First-principles data

At the r2SCAN level, Zr<sub>3</sub>Ti<sub>2</sub>Ge<sub>3</sub> (P6<sub>3</sub>/mcm, No. 193) shows a bulk modulus of 134 GPa.
At the r2SCAN level, AcInO<sub>3</sub> (P6<sub>3</sub>cm, No. 185) shows a bulk modulus of 128 GPa.
According to r2SCAN, NaAlO<sub>2</sub> (Pbca, No. 61) has an energy of formation of -2.82 eV/atom. Measurements on NaAlO2 (Pna21) find a formation enthalpy of -2.936 eV/atom (298 K).
According to HSE06, ZnO (I4/m) has a computed least direct gap of 2.80 eV, a density of 4.77 g/cm³ and an energy above competing phases of 94 meV/atom. As measured, ZnO (P63mc) has a band gap of 3.37 eV (300 K). As measured, ZnO (zincite, P63mc) has a density of 5.66 g/cm³ (293 K).